Calculated properties

| Compound | Symmetry | Case | Method | Theoretical energy band gap [eV] | experimental value |
|---|---|---|---|---|---|
| 6H-SiC | P63mc, No. 186 | biaxially strained by +1% in the (0001) plane | HSE06@PBE | 2.89 | unstrained SiC (6H, P63mc): band gap = 3.0 eV (indirect) |